Calculated properties

| Compound | Symmetry | System | Functional | Remark | Result |
|---|---|---|---|---|---|
| (111) surface of MgO, hydroxylated with 13.1 bridging OH per nm² | - | band of the antisymmetric deformation of CH3 bonded to N (12 modes per cell) at the reacting site after the step O-H* + Hf(NMe2)4 → O-Hf(NMe2)3* + HNMe2, simulation cell of 0.9 nm² | rev-vdW-DF2 | not checked against measurements; the product may have lower forms | infrared intensity (per cell, field normal to the surface) 11 km/mol |
| Ru | P63/mmc | Al-F pair (Al on Ru's site and F off-centre on a vacant Ru site), 96-site supercell, 3.19 Å apart, on lattice sites 2.65 Å apart, sharing no host neighbours, F beside 3 Ru | RPBE on rescaled r2SCAN geometries | the same calculation in r2SCAN missed its lab check on indium's pairs in Cu and Ag; may include binding to the vacancy beside F; the interaction reaches far, so further shells and periodic images may matter | binding energy (positive if they attract) 0.224 eV |
| fluorite CaF2 | - | interstitial Pt, in the lowest-energy configuration along its migration path | r2SCAN | a rival form or path lies close; not checked against measurements | relaxation volume (charge 0) 31.2 Å³ |
| missing O atom with added N near the Al2O3-on-As-terminated-In0.5Ga0.5As(001) interface | - | 1.0 Å into amorphous Al2O3 from interface 1, the upper As-terminated In0.5Ga0.5As(001) face against Al2O3 | HSE06 | one site in one model | net spin moment (charge state +1) 0.00 μB; length of the N atom's shortest bond, to Al (charge state +1) 1.886 Å; intrinsic atomic orbital (IAO) charge of the N atom (charge state +1) -1.01 e |
| the gas-phase protolysis Rh(EtCp)(CO)2 + HCl → RhCl(CO)2 + EtCpH | - | EtCpH: 1-ethylcyclopentadiene | PBE0-D3(BJ)//ωB97X-D3(BJ) | the same calculation in ωB97M-V missed its lab check on activation energies; the saddle lies below the separated products | activation enthalpy at 298 K (from separated reactants, singlet path) 84.5 kJ/mol |
| amorphous SrTiO3 | - | reaction Ti-O + NH3 → Ti-NH2 + H-O of one molecule with one Ti-O bond, at one 1.92 Å bond picked as typical, with the attacked Ti bonded to 5 O, and the leaving O to 3 Ti and 2 Sr at angles of 84°, 92°, 102° and 114° to the bond | rev-vdW-DF2 on r2SCAN+rVV10 geometries | barely checked against measurements; a learned potential made the glass; other bonds change too; probably about 0.2 eV too low, to judge by coupled cluster on molecules; the search is unsure in glasses with a metal; includes the molecule's move from another atom, where it may react more easily; the attacked bond doesn't fully break | activation barrier (from the molecule's lowest state beside the bond) 1.13 eV |
| Rh solute atom at the [001] symmetric tilt Σ5 (310) grain boundary in face-centred cubic Cu | - | Cu substitutional site, 2.7 Å off the boundary plane, 1 solute/0.81 nm² | r2SCAN | this method missed its lab check | segregation energy from a substitutional site in bulk Cu (negative if bound) 0.10 eV |
| SiO2/GaN (polar faces) | - | Ga atom (bonded to 1 F at 1.76 Å and 3 N at 1.91 to 1.94 Å; bonded to the added F; 0.9 Å into the GaN from the interface at the Ga face (0001) of GaN) at a Ga dangling bond (backed by three N) with added F (charge 0; at the interface at the Ga face (0001) of GaN) in a stack | HSE06 ΔSCF | atoms' shifts narrowly missed their lab check; one small model of the interface | core-level Ga 2p binding-energy shift (relative to the same atom without the defect) 0.34 eV |
| one Al atom on free-standing pristine monolayer 1H-WSe2, at 4% biaxial tension | - | - | r2SCAN+rVV10 | not checked against measurements; at its deepest site the atom has taken the place of one W, which it pushed off | barrier to pass through the sheet from its deepest site 1.67 eV |
| clean (110) surface of tantalum | - | surface Ta atom (bonded to 10 Ta, and to Mo and 2 Cl of the adsorbate; level with the adsorbate-free surface's top heavy atom; one of 2 alike) beside intact adsorbed MoCl5, adsorbate coverage of 0.81 per nm² | r2SCAN on r2SCAN+rVV10 geometries | at best metastable, as a reacted form is lower | Bader charge of Ta (ground state) 0.30 e; Bader charge of Ta (with the core hole, counting its charge) -0.42 e |
| C–O bond scission of adsorbed CO to C* and O* on Rh(100) | - | - | RPBE//rev-vdW-DF2 | not checked against measurements | reaction energy (each species adsorbed separately) 0.64 eV |
| anatase TiO2 | I41/amd | Co on Ti's site, charge +1, spin 1, about Cs symmetry | r2SCAN on HSE06 geometries | a lower, rearranged state exists | net spin on all the Co atoms 1.00 electrons; net spin on all the O atoms 1.03 electrons; net spin on all the Ti atoms -0.03 electrons |
| clean (0001) surface of cobalt | - | surface Co atom (bonded to 9 Co, and to W of the adsorbate; 0.1 Å below the adsorbate-free surface's top heavy atom) beside intact adsorbed WCl5, adsorbate coverage of 1.19 per nm² | r2SCAN ΔSCF on r2SCAN+rVV10 geometries | its lab check passed, but had no case like this; its calibration, in a metal, may not carry over; about the mean of a spin-split line | core-level Co 2p3/2 binding energy (from the Fermi level, calibrated to one measured line) 778.44 eV |
| initially bare Si0.5Ge0.5(100), with buckled dimers (p(2×2)), after adsorbing 6.5 H per nm² | - | 1.23 nm² cell | r2SCAN+rVV10 | one random arrangement of the alloy; this method missed its lab check on level shifts | shift of the vacuum level from the unmodified surface (against the potential deep in the slab) -0.32 eV |
| gas-phase dissociative ionization e⁻ + MnCp(CO)2(CNMe) → MnCp(CO)(CNMe) + CO⁺ + 2 e⁻ | - | CNMe: methyl isocyanide | r2SCAN-D4//ωB97X-D3(BJ) | the double hybrid and the other functionals disagree; a ground state's spin is unsure | thermochemical threshold energy at 0 K 16.19 eV |
| amorphous oxide with a metal composition of In:Ga:Zn = 1:2:1 | - | O atom (bonded to 1 In, 1 Ga and 1 Zn; 3.86 Å from the defect) at interstitial H (charge -1; as H on metal; nearest metals Ga at 1.6 Å, Ga at 2.7 Å, Zn at 2.7 Å, Zn at 3.0 Å and Zn at 3.3 Å) | r2SCAN | not checked against measurements; a learned potential made the glass; usually not the lowest form at this charge; without the cell's charged background, about 0.2 eV higher per unit of positive charge; with the core hole its sign may differ | initial-state O 1s binding-energy shift (relative to its element's mean in the defect-free film) -0.05 eV; initial-state O 1s binding-energy shift (relative to the same atom without the defect) -0.12 eV |